DFT results

| formula | space group | system | method | remark | result |
|---|---|---|---|---|---|
| alpha-sodium aluminate (11-20) surface | - | 7.2 Å film | CHGNet 0.3.0 (machine-learned potential) | - | specific surface energy 1.02 J m⁻² |
| SnMoS4 | Pmmn | sheet, 1 layer | r2SCAN+rVV10 | doubtful: it includes the strain energy of another functional's geometry | formation enthalpy -0.38 eV/atom |